Calculated properties

Task: estimate the DFT-LDA result for silicon-site indium (In_Si) in rhombohedral C2SiW (R3m, #160) (1 in 7).
Answer: D(E) averaged from about 0.4 eV below to about 0.4 eV above EF 0.401 states/eV per atom

Q: What does DFT (PBEsol) give for monoclinic strontium tin sulfide SrSnS2(010) (P2_1/c, #14) (5.8 Å film)?
A: The VBM depth below vacuum is 3.81 eV.

Task: estimate the r2SCAN meta-GGA result for rhombohedral ordered Ge0.25Si0.75(11-20) (R3m, #160) (7.8 Å film, hydrogen-capped).
Answer: VBM depth below vacuum 4.80 eV

Q: What does DFT (PBE) give for the (001) facet of cubic iron (Fe) (Fm-3m, #225) (18.7 Å film) (remark: doubtful: it includes the strain energy of another functional's geometry)?
A: The specific surface energy is 3.43 J/m2.
When Fe (δ, Im-3m) is measured, the mean surface energy is 2.22 J/m² (high temperature, near melting point).

Q: What does DFT-LDA give for the (110) facet of cadmium telluride (CdTe) (9.1 Å film)?
A: The computed band gap is 1.39 eV.
Experiment gives bulk CdTe (zinc blende, F-43m) a band gap of 1.5 eV.

Q: What does DFT (PBEsol) give for arsenic-site tin (Sn_As) (next to 6 Zr) in hexagonal ordered Zr0.5Ti0.5As (P-6m2, #187) (1 in 16)?
A: The substitution energy E_sub is 1.76 eV.

Task: estimate the DFT (PBEsol) result for Ti2WGe6 (C222).
Answer: E_f -0.37 eV atom⁻¹

Q: What does DFT (PBEsol) give for scandium-site aluminum (Al_Sc) in orthorhombic scandium indium nitride Sc2InN3 (Immm, #71) (1 in 10)?
A: The computed widest gap in the density of states around EF is 1.211 eV and the computed E_LUMO − E_HOMO is 1.211 eV.

Task: estimate the revPBE result for the (101) surface of Hf2Si (I4/mcm) (10.0 Å film).
Answer: electron work function 3.32 eV

Task: estimate the r2SCAN meta-GGA result for rhombohedral ordered Cd0.25Mg0.75S0.75Se0.25 (R3m, #160).
Answer: atomic volume 24.1 Å^3/atom

Task: estimate the SevenNet-l3i5 (machine-learned potential) result for orthorhombic intermetallic Fe2CoNi (Pmmm, #47).
Answer: lowest zone-centre optic mode frequency (negative when imaginary) 90.04 1/cm

Task: estimate the DFT-LDA result for the (10-10) surface of MgCd2O3 (P-3m1) (8.4 Å film).
Answer: computed band gap 0.00 eV